First-principles data

Task: estimate the r²SCAN+rVV10 result for GaMe3 adsorbed on bare bixbyite Y2O3(111) (not dissociated, surface concentration 0.52E14 cm-2).
Answer: shortest C-Y bond length between adsorbate and surface 2.77 angstrom, shortest Ga-O bond length between adsorbate and surface 1.94 angstrom, largest change in Ga-C bond length on adsorption 0.086 angstrom and largest change in C-H bond length on adsorption 0.012 angstrom